First-principles data

We ran r2SCAN on MgHgSe$_2$ (Pmn2$_1$) and found that its lattice parameter along the a axis is 4.303 Å, its unit cell dimension b is 8.539 Å and its lattice constant c is 6.059 Å. When the neutral $\mathrm{Va_{Sn}}$ defect in WSn$_3$S$_4$Se$_4$ (R3m) (pure-element reservoirs, 48-atom supercell) is calculated with r²SCAN+SOC (remark: doubtful: it includes the strain energy of another functional's geometry), the E$_f$ is 2.19 eV. When a (0 1 0) slab of Ag$_2$Al (Cm) (7.3 Å slab) is calculated with HSE06 (remark: doubtful: it includes the strain energy of another functional's geometry), the surface energy is 0.97 J/m². We ran PBEsol+D3(BJ) on a two-dimensional crystal of Bi$_2$O$_2$BrI (P4mm) (2 monolayers) and found that its computed minimum direct energy gap is 1.853 eV. We ran r²SCAN+rVV10 on the $\mathrm{Cr_{W}}$ defect (next to 6 S) in WMoS$_2$Se$_2$ (P$\bar{6}$m2) (1 out of 6) and found that its lattice parameter along the a axis is 3.229 Å, its lattice constant c is 25.47 Å, its doped-site bond distance d$_{avg}$, averaged over the 6 nearest neighbours is 2.347 Å and its relative change in volume per atom is -0.827 %. When Sr$_2$Pd$_3$ZnGa$_4$ (P$\bar{4}$m2) is calculated with r2SCAN, the computed energy gap is 0.00 eV. We ran N12 on a (0 0 1) slab of Ir$_2$Si (Pnma) (7.6 Å slab) and found that its surface energy is 2.36 J/m². We ran r2SCAN on SrHN (Cmcm) and found that its lattice parameter along the a axis is 5.208 Å, its unit cell dimension b is 6.320 Å and its lattice constant c is 5.464 Å. When Mg3RhPt2 (P-3m1) is calculated with r²SCAN+SOC, the DOS within ~0.4 eV of E$_F$ is 0.234 states/eV per atom. We ran r²SCAN+SOC on Ir$_2$S$_3$ (diiridium trisulfide) (Pbcn) (remark: doubtful: it includes the strain energy of another functional's geometry) and found that its heat of formation is -0.52 eV/atom. Experiment gives Ir2S3 (Pbcn) a formation enthalpy of -0.486 eV/atom (298 K). When Co (cobalt metal) (P6/mmm) is calculated with r2SCAN, the magnetic moment is 1.79 μB per atom. Experimentally, Co (P63/mmc) has a saturation moment per atom of 1.715 μB (extrapolated to 0 K). We ran HSE06+D3 on a two-dimensional crystal of SbAsTe$_3$ (Pnma) (2 monolayers) and found that its ionisation energy is 5.02 eV. We ran r2SCAN on Ti substituting for Nb (next to 4 Nb and 12 V) in Nb3V8Mo (P3m1) (1 in 9) and found that its DOS within ~0.4 eV of E$_F$ is 0.891 states/eV per atom. When AgInGeO4 (I-4) is calculated with PBEsol, the computed minimum direct energy gap is 0.664 eV. We ran HSE06 on the $\mathrm{P_{Sb}}$ defect in Al$_6$As$_5$Sb (R3) (1 out of 4) and found that its computed maximum gap around the Fermi energy is 2.203 eV and its computed energy of the lowest unoccupied state relative to the highest occupied state is 2.203 eV. We ran PBEsol on In substituting for Si in Mn5Si3-type Zr5Si3 (P63/mcm) (1 in 12) and found that its substitution energy E$_{sub}$ is 1.84 eV. When a (10$\bar{1}$0) slab of ZrRuAl (P$\bar{6}$2m) (21.0 Å slab) is calculated with PBEsol, the surface energy is 1.97 J/m². We ran MVS on Pt$_2$Pd$_2$SiGe (P4mm) and found that its DOS within ~0.4 eV of E$_F$ is 0.196 states/eV per atom. When a (1 0 1) slab of Y$_2$SiSe (I4$_1$/amd) (10.3 Å slab) is calculated with r2SCAN, the DOS within ~0.2 eV of E$_F$ is 0.101 states/eV per atom. When the neutral $\mathrm{Mn_{Fe}}$ defect in MnFeSi$_2$ (P4/mmm) (pure-element reservoirs, 32-atom supercell) is calculated with BEEF-vdW (remark: doubtful: it includes the strain energy of another functional's geometry), the E$_f$ is 0.38 eV. We ran HSE06 on a (1 0 0) slab of Fr$_2$TaOCl$_5$ (I4mm) (10.6 Å slab) and found that its computed minimum direct energy gap is 4.002 eV. We ran r2SCAN on the neutral $\mathrm{Va_{Au}}$ defect (site 2 of 5) in BaCaAu$_{10}$ (Pmmm) (24-atom host supercell) and found that its DOS within ~0.4 eV of E$_F$ is 0.338 states/eV per atom. When the $\mathrm{Li_{Co}}$ defect in Ta$_2$Co (I4/mcm) (1 out of 8) is calculated with HSE06, the substitution energy E$_{sub}$ is 2.11 eV. We ran LDA on the neutral $\mathrm{Va_{W}}$ defect (site 2 of 2) in NbW$_2$S$_3$Se$_3$ (P3m1) (pure-element reservoirs, 36-atom supercell) (remark: doubtful: it includes the strain energy of another functional's geometry) and found that its E$_f$ is 5.16 eV. When the $\mathrm{Te_{Ga}}$ defect in chalcopyrite CGSe (1 out of 8) is calculated with r²SCAN+rVV10, the substitution energy E$_{sub}$ is 3.31 eV. When V substituting for Ti in Ti2Rh4Ni2B (I4/mmm) (1 in 8) is calculated with r2SCAN, the DOS within ~0.4 eV of E$_F$ is 0.557 states/eV per atom. When a neutral Sr vacancy (8-fold site) in Sr8In2P (P-1) (33-atom cell, from the pure elements) is calculated with r²SCAN+SOC (remark: doubtful: it includes the strain energy of another functional's geometry), the E$_f$ is 1.24 eV. When ZrTiTa$_2$Sn$_2$Te$_{12}$ (P1) is calculated with HISS (remark: doubtful: it includes the strain energy of another functional's geometry), the mixing energy relative to ZrTaSnTe$_6$ and TiTaSnTe$_6$ in the Cm structure is 1.833 meV per atom. We ran BEEF-vdW on the $\mathrm{Co_{Mn}}$ defect in tau-manganese aluminum (P4/mmm) (1 out of 16) (remark: doubtful: it includes the strain energy of another functional's geometry) and found that its substitution energy E$_{sub}$ is -0.08 eV. We ran HSE06 on Au$_2$Sb (P6$_3$/mmc) and found that its computed energy gap is 0.00 eV. When the neutral $\mathrm{Va_{Ga}}$ defect (5-fold site) in CaIrGa$_3$ (I4mm) (25-atom host supercell) is calculated with HSE06, the DOS within ~0.4 eV of E$_F$ is 0.388 states/eV per atom. We ran PET-MAD-S 1.6 (machine-learned potential) on Ti$_3$NbRu$_4$ (P4/mmm) and found that its C$_{44}$ is 73.04 GPa, its isotropic Poisson ratio (VRH) is 0.269, its longitudinal acoustic velocity (polycrystalline average) is 5.662 km s⁻¹, its transverse sound velocity v$_t$ of the polycrystalline aggregate is 3.184 km s⁻¹ and its Debye temperature Θ$_D$ from the average sound velocity is 428.1 K.